DFT results

Calculations on the aqueous half-reaction [Cu(C6H4O2)(H2O)2] + e⁻ ⇌ [Cu(C6H5O2)(OH)]⁻ + H2O (ligand, in any protonation state: catecholate) with ωB97M-V/C-PCM//B3LYP-D4 with no outer waters and a literature proton hydration energy (remark: the same calculation in ωB97M-V/SMD missed its lab check; a ligand is largely a radical, so the oxidation state is only formal) yield a standard electrode potential relative to the standard hydrogen electrode (SHE) of 0.27 V. Calculations on the aqueous half-reaction [Fe(OH)(H2O)5]²⁺ + e⁻ ⇌ [Fe(OH)(H2O)5]⁺ with r2SCAN-D4/SMD//B3LYP-D4 with no outer waters and a literature proton hydration energy (remark: the same calculation in ωB97M-V/SMD missed its lab check; the method's mean absolute error on like measurements is 0.26 V) yield a standard electrode potential relative to the standard hydrogen electrode (SHE) of 0.27 V. Calculations on the aqueous half-reaction [MoOF2(OH)(H2O)2] + H⁺ + e⁻ ⇌ [MoF2(OH)2(H2O)2] with r2SCAN-D4/SMD//B3LYP-D4 with 12 explicit outer waters (remark: the method's mean absolute error on like measurements is 0.30 V) yield a standard electrode potential relative to the standard hydrogen electrode (SHE) of -0.57 V. Calculations on the aqueous half-reaction [MnF4(H2O)2]⁻ + e⁻ ⇌ [MnF4]²⁻ + 2 H2O with LC-ωPBE-D3(BJ)/SMD//B3LYP-D4 with no outer waters and a literature proton hydration energy (remark: the same calculation in ωB97M-V/SMD missed its lab check; the method's mean absolute error on like measurements is 0.44 V) yield a standard electrode potential relative to the standard hydrogen electrode (SHE) of 0.07 V.